When HfWO₄ (Pc) (-2.25% biaxial strain in the (100) plane, other dimensions held) is calculated with DFT (PBE), the strain energy is 16.52 meV per atom and the avg. in-plane stress (+ = tension) is -10.27 GPa.
We ran DFT (PBEsol) on gamma-lithium metaborate (-1.5% uniaxial strain along [001]) (remark: without LO-TO splitting) and found that its ω_max(Γ) is 961 cm-1.
When Pb₂MoWO₈ (I4̄) is calculated with PET-OMat-S (machine-learned potential), the atomic volume is 15.6 A^3/atom.
When cubic Laves phase ZrZn₂ (at 2.5 GPa) is calculated with DFT (PBEsol), the lattice constant a is 7.237 Å, the calculated density is 7.780 g/cm³, the average nearest-neighbor distance is 2.706 Å, the shortest bond length from Zr to its first coordination sphere is 3.000 Å, the first-shell Zr bond distance (max.) is 3.134 Å and the volumetric strain is -2.005 %. When ZrZn2 (cubic, Fd-3m) at ambient pressure is measured, a = 7.41 Å and the density is 7.16 g/cm³.
We ran AM05 on SrCd₄La (F4̄3m) and found that its density of states N(E) averaged over approximately EF ± 0.2 eV is 0.544 states/eV per atom.
When a 2D sheet of SnPt₂S₂Te₃Se is calculated with DFT (r2SCAN) (remark: doubtful), the ionization potential (IP) is 5.56 eV.
We ran DFT (PBE) on La₇Ni₄B₉ (C2/m) and found that its lattice constant a is 12.31 Å, its cell length b is 5.502 Å, its unit cell dimension c is 12.01 Å and its conventional unit-cell parameter β is 112.4 degrees.
When a sheet of W2NbS5Se is calculated with DFT (PBE), the theoretical Eg is 0.00 eV.